Computed values

Within PBEsol on HSE06 geometries, a pair made of substitutional Pt and substitutional Te in Si (charge +1, spin 1/2, about Cs symmetry, nucleus: Si with 4 Si at 2.35 to 2.37 Å, 5.97 Å from the atom with the most spin, mean of 2 alike) is found to have a local spin population from Voronoi analysis of 0.018 electrons.
Within RPBE//rev-vdW-DF2, *AlH(CH$_3$)$_2$I + *Cu → *AlH(CH$_3$)I + *Cu(CH$_3$) on CuAl$_2$(101) (θ phase, Al/Cu-terminated) (remark: a bond is so stretched that an adsorbate may be little more than its pieces; the barrier may be far too high, as the path may not begin at the reactant's lowest pose; only an estimate, as no saddle converged; further bonds break past the saddle) is found to have an activation barrier with respect to the separately adsorbed reactants of 1.16 eV.
Within HSE06 hybrid DFT, a pair made of Ca substituting for Al and a N-site vacancy in AlN (charge -1, spin 1/2, about C1 symmetry, nucleus: Al with 3 N at 1.88 to 1.94 Å, 3.17 Å from the atom with the most spin) (remark: the isotropic part lacks core polarization) is found to have a ²⁷Al Fermi contact coupling A$_{iso}$ of 118 MHz and a ²⁷Al anisotropic hyperfine constant b (A∥ = a + 2b) of 11.5 MHz.
A Zn atom (bonded to 4 O; 3.80 Å from the defect) at an O vacancy (charge 0; the missing O was bonded to 2 Ga and 1 Zn; nearest metals Ga at 1.3 Å, Zn at 1.9 Å, Ga at 2.7 Å, Zn at 2.8 Å and In at 3.4 Å) in amorphous InGaZnO_x (In/Ga/Zn molar ratio 2/1/2) was studied in HSE06 on r²SCAN geometries (remark: such values missed their lab check; a learned potential made the glass; includes a lasting rearrangement of the glass), where its electric quadrupole interaction constant C_Q(⁶⁷Zn) equals 28.7 MHz.
The ligand transfer O* + TaF5 → O-TaF4* + F*, which hands F to a top Mo atom (originally bonded to 6 O) on bare (010) face of alpha-phase MoO$_3$ (1.29 nm^2 surface supercell) was studied in RPBE//r²SCAN+rVV10 (remark: not checked against measurements; the slab may be too thin), where its adsorption energy before reaction (negative if bound) equals 0.21 eV and its reaction energy ΔE = E(product) − E(separated reactants), most favorable site found equals 0.85 eV.
Within DD-r²SCAN, a pair made of Al substituting for Si and an interstitial H atom in low quartz (O$_2$Si) (μ$_{tot}$(q = -1) = 1 μB, μ$_{tot}$(q = -2) = 0 μB) (remark: one charge is never the lowest (negative U); the pair isn't bound at some charges) is found to have a (2-/-) double acceptor level above the valence band of 7.77 eV and a (2-/-) double acceptor level below the conduction band of 2.81 eV.
Within r²SCAN ΔSCF on HSE06 geometries, a Hf atom (bonded to 5 O at 1.94 to 2.41 Å and 1 F at 1.99 Å; bonded to the added F; 0.6 Å into the amorphous HfO2 from the interface) at an O vacancy with added F (charge +1; 1.1 Å into the amorphous InGa3Zn2O8 from the interface) in a stack of a-HfO$_2$ on a-InGa$_3$Zn$_2$O$_8$ (remark: atoms' shifts narrowly missed their lab check; one small model of the interface; includes a wider rearrangement of the stack; the frozen core made Hf's shifts 21% too large in test molecules) is found to have a defect-induced shift in the Hf 4f binding energy of the same atom of -0.33 eV.
wz-AlN:Ca,Hf with 8.33% Ca and 8.33% Hf as percentages of all cation sites ((0001) film, +3% biaxial strain, Al$_{40}$Ca$_4$Hf$_4$N$_{48}$ SQS cell, homogeneous polarization switching via the h-BN-like structure) was studied in r2SCAN meta-GGA (remark: not checked against measurements), where its energy barrier to polarisation reversal, ΔE$_b$ equals 187.8 meV per formula unit, its relative energy of the reversed state (initial state = 0, dopants not redistributed) equals 10.4 meV per formula unit and its ½ΔP on switching, c-axis component equals 106.3 μC/cm2.
α-Ga2O3 (R-3c) with Nb on 6.25% of the Ga sites (2.6×10²¹ cm⁻³) (periodic array of neutral dopants, at the undoped r2SCAN lattice) was studied in r2SCAN meta-GGA (remark: not checked against measurements; dopant states pin the Fermi level, so the carrier count is an estimate), where its shift of the Fermi level relative to the conduction band edge due to spin-orbit coupling (rigid-band undoped host, same electron count) equals 0.000 eV.
Within RPBE//r²SCAN+rVV10, the etch step SF6(g) → 2 F (each on 2 Ru) + SF4 (on 1 Ru), where the SF4 is held only through its F, with no bond from its S to the surface (SF6 breaking its S-F bond) on bare Ru(10-10) surface (0.92 nm^2 surface supercell) (remark: not checked against measurements; its electronic state is in doubt; r2SCAN+rVV10's magnetism here may be an artefact) is found to have an energy barrier from the adsorbed state of 0.05 eV, a transition-state energy vs. reactants at infinite separation of 0.31 eV, a reverse barrier of 2.79 eV and an overall activation barrier (maximum energy increase from any state to a subsequent one) of 0.31 eV.
the aqueous cleavage of the Si-O bond of Si-OH at a corner of the cage Si4O6, whose other corners bear H (a cluster model of SiO2) by water (helped by H3PO4) (3 additional explicit water molecules, 1 M etchant, associative mechanism) was studied in ωB97M-V/C-PCM//B3LYP-D4 (remark: this method missed its lab check; in ωB97M-V/SMD it lies below a neighboring minimum, so is no barrier from that side), where its Gibbs free energy of TS3 (2 H transfers) relative to the separated reactants at 25 °C equals 59.2 kJ mol⁻¹.
Within DD-r²SCAN, an interstitial W atom in alpha-Al$_2$O$_3$ in R-3c (μ$_{tot}$(q = 0) = 0 μB, μ$_{tot}$(q = -1) = 1 μB) (remark: one charge is never the lowest (negative U)) is found to have a mass-weighted structural difference ΔQ = (Σ m$_i$ ΔR_i²)^½ between charge states 0 and -1 of 7.90 amu^½ Å and a largest single-atom relaxation between charge states 0 and -1 of 1.32 angstrom.